Mg2Zn4SSe5 (space group P3m1), neutral Mg vacancy (site 1 of 2), 48-atom cell by r²SCAN -> mean outward shift of the defect site's first shell of neighbours -0.127 Å, largest shift of a host atom 0.176 Å
YPt2Zn intermetallic (space group No. 123), Zn_Y^{×}, simulation box of 32 atoms by r²SCAN -> mean outward shift of the defect site's first shell of neighbours -0.077 Å, largest shift of a host atom 0.112 Å
indium aluminum antimonide In5Al2Sb7 (space group No. 1), Sb_In^{×} (site 2 of 3), simulation box of 42 atoms by r²SCAN -> mean outward shift of the defect site's first shell of neighbours 0.132 Å, largest shift of a host atom 0.145 Å
Ga6AlP3As4 (space group Cm), neutral P vacancy (site 1 of 3), 42-atom cell by r²SCAN -> mean outward shift of the defect site's first shell of neighbours -0.160 Å, largest shift of a host atom 0.609 Å